Computed values

Calculations on NdMg3 (R-3m) with GGA-PBE yield a bulk modulus K of 37 GPa.
Calculations on antiperovskite copper palladium nitride with r²SCAN yield a mass density of 9.10 g/cm3, a ΔE vs. competing phases of 128 meV atom⁻¹, an energy of cohesion of 4.07 eV atom⁻¹ and a total density of states (TDOS) at EF of 0.058 per eV per atom.
Calculations on CoMn2TaO6 (P1) with r²SCAN yield a calculated Eg^dir of 0.21 eV.
Calculations on KMn2P2 (Pnma) with r²SCAN yield a net magnetic moment μ of 0.0 μB/atom.